{"formula": "amorphous In-Ga-Zn-O (In:Ga:Zn = 2:1:2)", "case": "In atom (bonded to 5 O; 3.90 Å from the defect) at an O vacancy (charge 0; the missing O was bonded to 1 In, 1 Ga and 2 Zn; nearest metals Zn at 1.5 Å, Ga at 1.7 Å, In at 1.9 Å, Zn at 2.6 Å and Zn at 3.6 Å)", "xc": "LAK on r²SCAN geometries", "remark": "such values missed their lab check, which had only other elements; a learned potential made the glass; the sign means little, as η is near 1", "¹¹⁵In quadrupolar coupling constant C_Q [MHz]": 155}
{"formula": "tungsten carbide (WC)", "sg": "#187", "case": "vacancy-assisted Mn migration, on C's site, paired with a vacancy of C", "xc": "PBEsol on r²SCAN geometries", "remark": "not checked against measurements", "solute–vacancy binding energy (positive = attractive) [eV]": 0.33}
{"formula": "α-cristobalite SiO2(101) with 4.9 single silanols per nm²", "case": "Al atom (in C2H7AlN; bonded to N and C, and to 2 O of the surface) of the adsorbed product of the step O-AlEt2* + NH3 → O-AlEt(NH2)* + C2H6 (earlier: AlEt3 monomer binds at O-H and loses Et as C2H6), coverage 0.61 per nm²", "xc": "r²SCAN ΔSCF on r²SCAN+rVV10 geometries", "remark": "not checked against measurements; the product may have lower forms", "Al 2p3/2 binding energy shift with respect to Al bound to 3 C in gas-phase triethylaluminum [eV]": 0.44, "initial-state part of the Al 2p3/2 shift (relative to Al bonded to 3 C in gaseous AlEt3) [eV]": 0.83, "final-state (screening) part of the Al 2p3/2 shift (relative to Al bonded to 3 C in gaseous AlEt3) [eV]": -0.39}
{"formula": "tungsten disilicide (WSi2)", "sg": "#139", "case": "unsupported nanowire of diameter 0.8 nm with its axis along [100], made, 12 atoms per repeat, as W4Si8", "xc": "r2SCAN", "fractional coordination loss 1 − ⟨Z⟩/Z_bulk of the ideal cut (neighbors within 3.13 Å) [%]": 35, "fraction of undercoordinated atoms in the ideal bulk-cut structure [%]": 83}
{"formula": "amorphous Ga-Zn oxide (Ga:Zn = 5:1)", "case": "Ga atom (bonded to 4 O at 1.82 to 1.89 Å), defect-free, quenched sample 2", "xc": "HSE06 on r²SCAN geometries", "remark": "such values missed their lab check; a learned potential made the glass; the sign means little, as η is near 1", "⁷¹Ga quadrupolar coupling constant C_Q [MHz]": -9.4}
{"formula": "polar orthorhombic (Pca21) Hf0.5Zr0.5O2 with La on 6.25% of the cation sites and compensating vacancies on 1.56% of the O sites", "case": "(111) film at +1% biaxial strain, one quasi-random Hf15Zr15La2O63 cell, single domain, axis 1 the long one and 3 along the polarization as counted from fluorite", "xc": "r²SCAN+rVV10", "remark": "not checked against measurements", "C44 [GPa]": 83, "C55 [GPa]": 74, "C66 [GPa]": 107}
{"formula": "Al-for-Ti substitution at the (131) twin interface in TiSi2 with the C54 structure", "case": "substituting on the most open Ti site, one solute atom per 0.73 nm², with a the shortest axis and c the longest", "xc": "r2SCAN", "remark": "not checked against measurements", "segregation energy from substitutional solution in the TiSi2 bulk (negative when the solute is bound) [eV]": -0.51}
{"formula": "amorphous Ta2O5 with 4.7 OH per nm²", "case": "reaction O-H* + HfCp(OMe)3 → O-Hf(C5H5)(OMe)2* + MeOH (HfCp(OMe)3 = (cyclopentadienyl)trimethoxohafnium), 1.27 nm² cell, gas at 10 Pa", "xc": "transition-state theory on rev-vdW-DF2//r²SCAN+rVV10", "remark": "this method missed its lab check on sticking probabilities; includes a rearrangement of the surface; one patch of a glass that a learned potential made; the slab has a lower form; with estimated vibrations", "Arrhenius activation energy at 250 °C, relative to the adsorbed state [eV]": 0.33, "log10 k_fwd (k_fwd in s⁻¹, adsorbed reactant) at 250 °C": 10.9}
{"formula": "bare beta-Si3N4 (0001)", "case": "band of the C-H stretch of CH3 bonded to C (mixed with the C-H stretch of CH2 bonded to C and N; the 2nd highest in wavenumber of 3 such; one mode per cell) at the reacting site after the step Hf(NEtMe)4 → Hf(NEtMe)3* + NEtMe*, 1.5 nm² cell", "xc": "r²SCAN+rVV10", "remark": "such values missed their lab check in r2SCAN+rVV10; the product may have lower forms", "harmonic normal-mode frequency [cm⁻¹]": 3030, "anharmonic wavenumber estimated from a Morse potential [cm⁻¹]": 2901}
{"formula": "amorphous Al2O3 with 7.2 OH per nm²", "case": "bis(ethylbenzene)molybdenum adsorbed on a full inhibitor layer of ethanol (bound by EtOH + OH* → C2H5O* + H2O; 5.4 per nm²), 1.11 nm² cell", "xc": "r²SCAN+rVV10", "remark": "not checked against measurements; crowded by its periodic images; one patch of a glass that a learned potential made; the slab has a lower form", "adsorption energy of the intact molecule, negative when bound [eV]": -0.72}
{"formula": "diamond cubic silicon", "sg": "#227", "case": "Pt_Si-As_Si associate, charge -1, spin 1, about C3v symmetry, nucleus: Pt with 3 Si at 2.31 Å and 1 As at 2.42 Å, part of the defect and with the most spin", "xc": "HSE06", "remark": "transition-metal guests' couplings missed their lab check; the ground state is unsure; sensitive to the k-mesh; much of the isotropic part may be the PAW potential's error; the orbital term is left out, and may be large", "smallest-magnitude principal value of the ¹⁹⁵Pt hyperfine tensor [MHz]": -178, "platinum-195 hyperfine interaction principal value of second-largest magnitude [MHz]": -178, "¹⁹⁵Pt hyperfine A-tensor eigenvalue of greatest magnitude [MHz]": -607, "core-polarization part of the isotropic ¹⁹⁵Pt hyperfine coupling [MHz]": -132}
{"formula": "gas-phase dissociation SeH(OtBu)⁺ → SeH + OtBu⁺ (rearranged)", "xc": "ωB97M-V//ωB97X-D3(BJ)", "remark": "not checked against measurements; the ion is at best metastable", "dissociation energy D_0 [eV]": -0.27}
{"formula": "free pair of neutral beryllium and indium atoms", "case": "lowest electronic state found, relative to the separate atoms", "xc": "scalar-relativistic CCSD(T)", "remark": "not checked against measurements", "energy relative to the separated atoms at R = 0.4 Å [eV]": 794.1, "energy relative to the separated atoms at R = 0.45 Å [eV]": 583.7, "energy relative to the separated atoms at R = 0.5 Å [eV]": 442.2, "energy relative to the separated atoms at R = 0.6 Å [eV]": 267.5, "energy relative to the separated atoms at R = 0.7 Å [eV]": 161.6, "energy relative to the separated atoms at R = 0.8 Å [eV]": 98.94}
{"formula": "zinc-blende GaSb", "sg": "F-43m", "case": "P on Sb's site, neutral", "xc": "HSE06 (partly with r²SCAN force constants) + T-matrix and Boltzmann transport", "remark": "the same calculation in r2SCAN missed its lab check", "kL (300 K, defect conc. 1e17 cm⁻³) [W/mK]": 40.8, "phonon heat conductivity for 1 × 10¹⁸ defects per cubic centimetre at 300 K [W/mK]": 40.6, "lattice heat conductivity for 1 × 10¹⁹ defects per cubic centimeter at 300 K [W/mK]": 39.0, "κL at 300 K with 1 × 10²⁰ defects/cm³ [W/mK]": 29.4, "κph (T = 300 K, n_def = 1 × 10²¹ cm⁻³) [W/mK]": 12.7}
{"formula": "reaction of [Au(H2O)4]³⁺ with C2H3O2⁻ in water to give [Au(C2H4O2)(OH)(H2O)2]²⁺ and H2O", "case": "ligand, in any protonation state: acetate", "xc": "ωB97M-V/C-PCM//B3LYP-D4 with no outer waters", "remark": "the same calculation in ωB97M-V/SMD missed its lab check", "log10 of the association constant at 25 °C": 43.8}
{"formula": "Si4O5N2 with an amorphous structure", "case": "reaction Si-O + NH3 → Si-NH2 + H-O of one molecule with one Si-O bond, at one 1.67 Å bond picked for a low transition state and for a low product, with the attacked Si bonded to 3 O and 1 N, and the leaving O to 2 Si at an angle of 91° to the bond", "xc": "rev-vdW-DF2 on r²SCAN+rVV10 geometries", "remark": "not checked against measurements; a learned potential made the glass; other bonds change too; the molecule is no longer intact at the start", "energy of the pre-reaction complex relative to the gas-phase molecule and the bare glass [eV]": -0.41}
{"formula": "SiH3(NiPr2) adsorption on AlN(0001) covered by NH2 on 0.75 and NH3 on 0.25 of the top Al atoms", "case": "coverage 1.00 per nm², intact", "xc": "r²SCAN+rVV10", "remark": "the slab has an unscreened polarization field", "shortest nonbonded H···H distance between adsorbate and surface [Å]": 2.25}
{"formula": "gaseous isobutane", "case": "C atom (bonded to H and 3 C), isolated molecule", "xc": "HSE06 ΔSCF on r²SCAN+rVV10 geometries", "vacuum-referenced C 1s core-level binding energy calibrated against one experimental peak [eV]": 290.70, "EB(C 1s) − EB(C 1s of C bonded to 4 H in gas-phase CH4) [eV]": -0.14}
{"formula": "the reaction cyclo[CH(O)CHCHCHCH]* → (Cp)* + O* on Rh(111)", "xc": "rev-vdW-DF2", "remark": "this method missed its lab check", "intrinsic activation energy of the surface step, from the adsorbed reactant [eV]": 0.56}
{"formula": "half-reaction [Au(OH)2(H2O)2]⁺(aq) + 2 e⁻ → [Au(OH)2]⁻(aq) + 2 H2O", "xc": "ωB97M-V/C-PCM//B3LYP-D4 with no outer waters and a literature proton hydration energy", "remark": "the same calculation in ωB97M-V/SMD missed its lab check", "standard potential E° vs. SHE [V]": 1.37}
{"formula": "bixbyite In2O3", "sg": "Ia-3", "case": "Al on In's site, S6-symmetric In site, charge +2, no free-carrier scattering, 1e20 defects/cm³", "xc": "HSE06 (partly with r²SCAN force constants) + T-matrix and Boltzmann transport", "remark": "the same calculation in r2SCAN missed its lab check on dopants that give free carriers; rough, as an atom is too loosely held to be harmonic", "mean phonon-defect scattering rate τ⁻¹ at 0.5 THz from the mass perturbation VM alone [ns⁻¹]": 0.0084, "mean phonon-defect scattering rate τ⁻¹ at 1 THz from the mass perturbation VM alone [ns⁻¹]": 0.13, "mean phonon-defect scattering rate τ⁻¹ at 1.5 THz from the mass perturbation VM alone [ns⁻¹]": 0.60, "mean phonon-defect scattering rate τ⁻¹ at 2 THz from the mass perturbation VM alone [ns⁻¹]": 1.9, "mean phonon-defect scattering rate τ⁻¹ at 3 THz from the mass perturbation VM alone [ns⁻¹]": 15, "mean phonon-defect scattering rate τ⁻¹ at 4 THz from the mass perturbation VM alone [ns⁻¹]": 26}
{"formula": "dissociation of adsorbed CO into C and O adatoms on the Si-terminated NbSi2(10-12) surface", "xc": "harmonic transition-state theory on rev-vdW-DF2", "remark": "this method missed its lab check on barriers; the surface itself rearranges", "log10 of the reverse rate coefficient in s⁻¹ per surface site at 300 °C, for unit coverages of the reacting species": -5.1}
{"formula": "amorphous HfO2 with 6.7 OH per nm²", "case": "reaction O-H* + HfCl4 → O-HfCl3* + HCl at a full inhibitor layer of butylamine (bound by BuNH2 + OH* → C4H10N* + H2O; 4.2 per nm²), 1.19 nm² cell, gas at 10 Pa", "xc": "transition-state theory on rev-vdW-DF2//r²SCAN+rVV10", "remark": "not checked against measurements; from a constrained structure, not a true saddle; one patch of a glass that a learned potential made; the top may be a constrained point on the way into the layer; with estimated vibrations", "log10 k_fwd (k_fwd in s⁻¹, adsorbed reactant) at 250 °C": 8.8}
{"formula": "clean Mo(110)", "case": "dicarbonyl(cyclopentadienyl)(ethyl)ruthenium adsorbed, 1.12 nm² cell", "xc": "transition-state theory on rev-vdW-DF2//r²SCAN+rVV10", "remark": "this method missed its lab check on desorption", "Arrhenius Ea for molecular desorption at 250 °C [eV]": 3.91, "lg(k_des/s⁻¹), molecular desorption, T = 150 °C": -25.9, "lg(k_des/s⁻¹), molecular desorption, T = 250 °C": -17.0, "lg(k_des/s⁻¹), molecular desorption, T = 350 °C": -11.0, "lg(k_des/s⁻¹), molecular desorption, T = 450 °C": -6.7}